Task: estimate the DFT-r2SCAN result for Ir2Ga9 (space group Pc, monoclinic).
Answer: ΔEf -0.3 eV atom⁻¹

Task: estimate the r²SCAN+rVV10 result for Tl3Sr2NpSe6 (space group C2/m).
Answer: ΔEf -1.3 eV atom⁻¹